DFT results

At the HSE06 on r2SCAN geometries level, an O atom (neighbours Ga at 1.85 Å (which has 3 O), Zn at 2.01 Å (4 O), Zn at 2.06 Å (4 O), Zn at 2.08 Å (4 O); 2.84 Å from the defect) at an O vacancy (charge +1; the missing O was bonded to 2 Ga and 1 Zn; nearest metals Ga at 1.6 Å, Ga at 1.9 Å, Zn at 2.2 Å, Zn at 3.0 Å and Zn at 3.4 Å) in amorphous ternary oxide containing gallium and zinc in a mole ratio of 1 to 5 (remark: not checked against measurements; a learned potential made the glass; the structure isn't a minimum in HSE06; this form is never the stable one in HSE06) shows a ¹⁷O Fermi contact term of -29.2 MHz, a principal ¹⁷O HFCC (smallest in magnitude) of -19.4 MHz, an intermediate-magnitude principal value of the ¹⁷O hyperfine tensor of -19.7 MHz and a ¹⁷O hyperfine tensor eigenvalue of greatest magnitude of -48.5 MHz. At the rev-vdW-DF2 level, the reaction Ni(iPr-amd)* + H* → Ni* + HiPr-amd* on Ni-terminated δ-Ni2Si(100) (axes b < a < c) (HiPr-amd: N,N'-diisopropylacetamidine, iPr-amd: N,N'-diisopropylacetamidinate) (remark: this method missed its lab check; the saddle is only one stage's, and another may be higher; DFT didn't follow the whole path) shows an activation barrier with respect to the separately adsorbed reactants of 1.07 eV. According to transition-state theory on optB88-vdW//r2SCAN+rVV10, MoO2Cl2 adsorbed on a full inhibitor layer of pivalic acid (bound by tBuCOOH + OH* → C5H9O2* + H2O; 2.8 per nm²), less one molecule per cell, on amorphous SiO2 surface with an OH density of 4.1 nm⁻² (lateral cell area: 1.45 nm²) (remark: not checked against measurements; one patch of a glass that a learned potential made; the slab has a lower form; with estimated vibrations) has a base-10 logarithm of the rate constant for desorption of the intact molecule in s⁻¹ at 250 °C of 11.1 and a base-10 logarithm of the rate constant for desorption of the intact molecule in s⁻¹ at 400 °C of 12.7. According to scalar-relativistic Hartree-Fock, an isolated pair of neutral I and Ir atoms (lowest electronic state found, relative to the separate atoms) (remark: not checked against measurements; lacks spin-orbit coupling, which matters here) has an interatomic potential energy U(r) at r = 2 Å of 2.908 eV and an interatomic potential energy U(r) at r = 2.2 Å of 0.013 eV. At the optB88-vdW//rev-vdW-DF2 level, the reaction Al(N(CH3)2)2(Cp)* → Al(N(CH3)2)2* + (Cp)* on Al-terminated γ-TiAl(110) (remark: this method puts whole depositions too far uphill) shows a reaction energy with each species adsorbed separately of -0.24 eV. At the dielectric-dependent range-separated hybrid r2SCAN level, Hf_ad on free-standing ML InSe shows a favoured charge state q for E_F in the middle of the gap of 0.00 e, a highest stable charge state of 2 e and a q_min (stable charge states) of 0.00 e. According to r2SCAN+rVV10, coherently strained W on Fe(100) (2 ML) has a work function Φ of 4.88 eV, a shortest interfacial bond length to substrate Fe of 2.55 angstrom, a Bader charge per atom in the first layer of 0.19 e, a magnitude of the Hirshfeld spin moment per top-layer atom of 0.09 Bohr magnetons and a top-layer ε_d relative to E_F of 0.10 eV. At the HSE06 ΔSCF on r2SCAN+rVV10 geometries level, an N atom (in N2, which has no bond to the surface; bonded to N; one of 2 alike) of reacted N2O (split into N2 (with no bond to the surface) and O (on Ge)) on bare Ge(100) slab with p(2×2) dimer buckling (adsorbed at a surface density of 0.78 × 10¹⁴ per cm²) (remark: other products may be lower; less sure, as electrons probably drifted into a level that the hole pulls down; a charge-transfer final state, so the main line may lie higher) shows a N 1s core-level binding energy (CLBE, from the surface's pre-adsorption vacuum level, aligned to one measured peak) of 406.04 eV.